{"compound": "clean Pt(111)", "system": "full inhibitor layer of ethanol (bound by EtOH → C2H5O* + ½ H2), surface cell area 1.67 nm², 4.2 molecules nm⁻²", "method": "r2SCAN+rVV10", "mean d_C-Pt at the adsorbate-surface interface [angstrom]": 2.08, "mean Bader (QTAIM) charge of a molecule's largest adsorbed fragment [e]": 0.05, "supercell dipole moment change from the uninhibited surface, positive when the positive end points to the vacuum [e Å]": 1.24}